Computed values

Formula  Symmetry  Theory  ε1 at 633 nm  Dielectric loss factor ε″ at 633 nm wavelength
Y2Cu4GaSi3  P-4m2  r2SCAN  3.4  16
ScZrZn6 intermetallic  P-6m2, hexagonal  r2SCAN  -2.6  16